DFT results

r2SCAN meta-GGA gives La$_{5}$Ag$_{5}$Zn$_{2}$ (space group C2/m, No. 12) a mean Bader charge (La) of 1.34 e, a mean Bader charge (Ag) of -1.12 e and a mean Bader charge (Zn) of -0.56 e.

r²SCAN+rVV10 predicts that InTiS$_{2}$ (space group P3m1, No. 156) has a quadrupole coupling size (Ti) of 12.6 MHz and a highest NQR line (Ti) of 2.69 MHz.

r2SCAN meta-GGA gives Li2HgGeF8 (space group C2/m) a volume of 11.9 Å³ per atom.

r²SCAN+rVV10 predicts that C14H9ClN4O2 (space group P21) has an electrons per atom (filled shells, N 2p) of 2.8, a band centre from the valence band top (filled shells, N 2p) of -5.43 eV, an electrons per atom (filled shells, Cl 3p) of 5.1 and a band centre from the valence band top (filled shells, Cl 3p) of -3.03 eV.

r²SCAN+rVV10 predicts that Cs$_{2}$U$_{2}$S$_{5}$ (space group Cmce, No. 64) has a largest spin moment within a sphere of 1.87 μB and a best other order less best altermagnet of -7.2 meV per magnetic atom.

r2SCAN meta-GGA predicts that CaPd$_{2}$Zn$_{9}$ (space group I4$_{1}$/amd, No. 141) has a quadrupole coupling size (Pd) of 59.2 MHz and a highest NQR line (Pd) of 16.1 MHz.

r2SCAN meta-GGA predicts that CaSiB (space group P$\bar{6}$m2, No. 187) has a formation energy of -0.43 eV per atom.

r2SCAN meta-GGA gives FeRh2Cu2 (space group R-3m) a unscreened plasma energy of free electrons of 4.86 eV, a plasmonic quality −ε1/ε2 at 633 nm of 0.07, a sunlight absorbed by an opaque piece of 35 %, a daylight through a 10 nm film of 15 %, a width of hyperbolic range of 0.00 eV and a mean interband ε2 from 800 to 2500 nm of 41.

r²SCAN+rVV10 predicts that Sr2BiSnSe5 (space group Cmc21) has a mean Bader charge (Sr) of 1.55 e, a mean Bader charge (Bi) of 1.08 e, a mean Bader charge (Sn) of 1.03 e and a mean Bader charge (Se) of -1.04 e.

r2SCAN meta-GGA predicts that WZnAl$_{2}$ (space group I4/mmm, No. 139) (remark: metallic, and in good metals electrons carry most of the heat) has a bulk over shear modulus of 1.38, a longitudinal sound speed of 6.14 km/s, a transverse sound speed of 3.73 km/s, a mean sound speed of 4.12 km/s, a Debye temperature of 502 K and a minimum lattice thermal conductivity of 1.3 W/(m K).

r²SCAN+rVV10 predicts that SnBiAsS (space group Pmm2, No. 25) has an electrons per atom (filled shells, Sn 5s) of 1.8, a band centre from the Fermi level (filled shells, Sn 5s) of -6.44 eV, an electrons per atom (filled shells, Sn 5p) of 1.8, an electrons per atom (filled shells, Bi 6s) of 1.9, a band centre from the Fermi level (filled shells, Bi 6s) of -11.25 eV and an electrons per atom (filled shells, Bi 6p) of 2.6.

r2SCAN meta-GGA predicts that SrNiZn3 (space group Cmcm) has an absorption of a small sphere in water (400 to 700 nm) of 18 μm²/μm³ and an absorption of a small sphere in water (700 to 1350 nm) of 5.2 μm²/μm³.

r2SCAN meta-GGA gives YAgW2O8 (space group P-1) a mean Bader basin volume (Ag) of 17.7 Å³, a mean Bader basin volume (Y) of 12.6 Å³, a mean Bader basin volume (W) of 9.3 Å³ and a mean Bader basin volume (O) of 13.2 Å³.

r2SCAN meta-GGA predicts that TiMo$_{2}$C$_{2}$ (space group C2/c, No. 15) has a permittivity at 633 nm (ε1) of 2.5 and a permittivity at 633 nm (ε2) of 24.

r2SCAN meta-GGA predicts that ordered AgGa$_{0.5}$Al$_{1.5}$ (space group P2$_{1}$/m, No. 11) has a field gradient Vzz (Ga) of 9.85 ×10²¹ V/m², a field gradient's asymmetry (Ga) of 0.11, a quadrupole coupling size (Ga) of 40.7 MHz and a highest NQR line (Ga) of 20.4 MHz.

r²SCAN+rVV10 gives Cs2B12Br12 (space group R-3) a nearest neighbours (B–B) of 1.78 Å, a nearest neighbours (B–Br) of 1.95 Å and a nearest neighbours (Cs–Br) of 3.55 Å.

r²SCAN+rVV10 predicts that CuBi (space group Pmma, No. 51) has a states at Fermi level with spin-orbit coupling of 0.25 per eV per atom.

HSE06 hybrid DFT predicts that melilite-type SrGdAl$_{3}$O$_{7}$ (space group Cmm2, No. 35) has a computed least direct gap of 6.18 eV.

r²SCAN+rVV10 shifted to the HSE06 gap gives K$_{2}$BaNpTe$_{4}$ (space group P2/m, No. 10) a refractive index at long wavelengths of 2.50, an electronic permittivity of 6.25, a refractive index at 589 nm of 2.62, a birefringence at long wavelengths of 0.302, a birefringence at 589 nm of 0.818 and an onset of direct absorption at 1 per μm of 1.41 eV.

r²SCAN+rVV10 gives CoNbTe2 (space group P21/c) an absorption of a small sphere in water (400 to 700 nm) of 12 μm²/μm³ and an absorption of a small sphere in water (700 to 1350 nm) of 4.8 μm²/μm³.

r2SCAN meta-GGA predicts that BaCaCuSi3 (space group Fmmm) has a permittivity at 633 nm (ε1) of 10 and a permittivity at 633 nm (ε2) of 10.

r²SCAN+rVV10 shifted to the HSE06 gap gives NaPb$_{2}$SbBr$_{8}$ (space group P2/m, No. 10) a refractive index at 589 nm (along b) of 2.37, a refractive index at 589 nm (nearly perpendicular to the ab plane) of 2.43 and a refractive index at 589 nm (at 7° from a) of 2.44.

r²SCAN shifted to the HSE06 gap predicts that BaCa$_{2}$MoO$_{6}$ (space group R$\bar{3}$, No. 148) has a refractive index at long wavelengths of 1.98, an electronic permittivity of 3.93, a refractive index at 589 nm of 2.06, a birefringence at long wavelengths of 0.051, a birefringence at 589 nm of 0.058 and a Abbe number of 18.

r²SCAN+rVV10 shifted to the HSE06 gap predicts that C15H10KNO5 (space group P21) has an onset of direct absorption at 1 per μm of 2.97 eV, a computed onset above band gap of 0.04 eV, an onset of direct absorption at 10 per μm of 3.38 eV, a direct absorption at 589 nm of 0.00 per μm and an efficiency of an ideal solar cell 0.5 μm thick by direct absorption of 4.7 %.